With r²SCAN, we obtain for Y₃Si (space group No. 62) (element: Si) a surface energy of the most stable facet and termination of 1.08 J/m², a WF of the most easily formed facet in its most stable termination of 3.11 eV and a top-view Si coverage of the most stable facet of 10 %.

With RPBE, we obtain for the (210) face of ThAs₂ (thorium diarsenide) (space group No. 62) a RPBE E_ads(NH₃, molecular) of -0.75 eV.

With r²SCAN+rVV10, we obtain for SnS₂ (tin(IV) sulfide) (space group No. 62) a V/N of 22.9 Å³/atom.

With r²SCAN+rVV10, we obtain for Tl(OH)F₂·H₂O (space group No. 8) a ρ_calc of 6.20 g cm⁻³, a formation energy with respect to competing phases of 11 meV/atom and an energy of cohesion of 3.49 eV/atom.

Calculations on GeS (germanium monosulfide) (space group No. 6) with r²SCAN+rVV10 yield a heat of formation of -0.26 eV/atom. Measurements on GeS (Pnma) find a formation enthalpy of -69 kJ/mol (298 K).

Calculations on Cu3WAsSe3 (space group Pma2) with HSE06 yield a calculated band gap of 1.40 eV.

Calculations on NiGa₂ (space group No. 71) with r²SCAN yield a heat of formation of -0.33 eV/atom.

Calculations on CaCu₂O₄ (space group No. 128) with r²SCAN yield a ρ_calc of 4.38 g cm⁻³, a formation energy with respect to competing phases of 155 meV/atom and an energy of cohesion of 4.38 eV/atom.

Calculations on BaSr₃Te₂Se₂ (space group No. 129) with r²SCAN+rVV10 yield a V/N of 35.2 Å³/atom.

With r²SCAN, we obtain for MnN (manganese mononitride) (space group No. 75) a heat of formation of -0.57 eV/atom.

Calculations on the (0001) surface of Zr5AgGa3 (space group P63/mcm) with r²SCAN yield a surface energy σ of 1.75 J/m².

With BEEF-vdW, on RPBE's structures, we obtain for the (001) surface of HfZr2Ru2Pd2 (space group I4/mmm) (slab: large) a H adsorption energy (BEEF-vdW) of -0.06 eV, a BEEF-vdW-computed energy of adsorption for OH of -0.39 eV and a hydrogen adsorption energy minus OH adsorption energy calculated with the BEEF-vdW functional of 0.33 eV.

With r²SCAN, we obtain for the TaNbAuN(001) surface (space group No. 63) a surface energy σ of 1.98 J/m².

With r²SCAN, we obtain for the HfSn₂(001) surface (space group No. 70) (slab: large) an E_ads(H) from r2SCAN of -0.52 eV, an E_ads(N) from r2SCAN of -0.99 eV and an E_ads(H) − E_ads(N) (r2SCAN) of 0.47 eV.

With r²SCAN, we obtain for Cs₂Na₂SnSi₁₁As₁₀P₂ (space group No. 6) a net spin moment of 0.00 Bohr magnetons per atom.

With r²SCAN+U, we obtain for Ba₂CuWO₆ (space group No. 139) a calculated band gap of 2.06 eV.

With r²SCAN, we obtain for Ba3Fe3N5 (space group P-1) a V/N of 16.9 Å³/atom.

Calculations on the TlYS₂(0001) surface (space group No. 166) (differently terminated) with r²SCAN+rVV10 (remark: may be polar) yield a surface energy σ of 0.94 J/m².

Calculations on Cs₂MgHg₂S₄ (space group No. 72) with r²SCAN+rVV10 yield a net spin moment of 0.00 Bohr magnetons per atom.

Calculations on a neutral missing Ag atom in RbAgZrTeSe₂ (space group No. 63) (silver-rich environment) with r²SCAN+rVV10 yield a defect formation enthalpy ΔH_f of -0.18 eV.

Calculations on Cs₃O (tricesium monoxide) (space group No. 193) with r²SCAN+D3 yield a net spin moment of 0.00 Bohr magnetons per atom.

Calculations on interstitial Ag in Hg2In8SnSe3S13 (space group R3m) with r²SCAN yield a volume occupied by a single inserted Ag atom of 21.3 Å3 and a Δμ_tot of the cell upon incorporation of a single Ag atom of 0.00 μ_B.

Calculations on the HfCu₂(11-20) surface (space group No. 191) with r²SCAN yield a surface energy σ of 2.19 J/m².

With r²SCAN, we obtain for Sc2Co6B (space group I4/mmm) a heat of formation of -0.18 eV/atom.

Calculations on gadolinium aluminate perovskite (space group No. 62) (ion: H, by: interstitial, directions: 1) with a search for hops corrected in HSE06 (with a learned potential, which alone relaxed some or all structures) yield an E_m (H_i, lowest-barrier path, HSE06) of 0.51 eV.

With r²SCAN+rVV10, we obtain for Th2CSe (space group R-3m) a heat of formation of -1.28 eV/atom.

With r²SCAN, we obtain for the (130) surface of KVO3 (space group Pbcm) a surface energy σ of 0.35 J/m².

Calculations on Sc3Ni (space group Cmcm) with a learned potential, on a structure that the potential relaxed and DFT didn't yield a V_MLIP (MLIP-relaxed geometry, not DFT-relaxed) of 20.49 Å³/atom, a MLFF formation energy E_form of the MLFF-optimised structure without DFT re-optimisation of -0.255 eV/atom and an energy relative to competing phases from a machine-learning potential, on a geometry optimized with the potential but not with DFT of 16 meV/atom.

With r²SCAN, we obtain for PbZr11N16 (space group Pm) a calculated min. direct gap of 1.30 eV.

With r²SCAN+rVV10, we obtain for ThRu₂P₂ (space group No. 62) a net spin moment of 0.00 Bohr magnetons per atom.

Calculations on LaNi₂SbP (space group No. 129) with RPBE yield an E_ads of CH₃ (RPBE) of 0.70 eV and a RPBE ΔΔE_ads (C − CH₃) of 2.07 eV.

Calculations on the KY₂Bi₂₀Cu₁₂O₂₄Se₁₀(001) surface (space group No. 99) with RPBE (remark: on the K side of (001), next to Cu) yield a RPBE energy barrier for dissociative chemisorption of CO₂(g) of 0.65 eV, an E_TS for CO₂ dissociation in RPBE of 0.65 eV and a final-state energy E_FS for CO₂ dissociation (adjacent fragments, RPBE) of 0.60 eV.